DFT results

Task: estimate the HSE06 result for Rb₂TaNbO₆ (R3m).
Answer: calculated bandgap energy 3.9 eV

Task: estimate the r²SCAN result for beta-uranyl sulfate (P2₁/c).
Answer: static dielectric constant ε0 9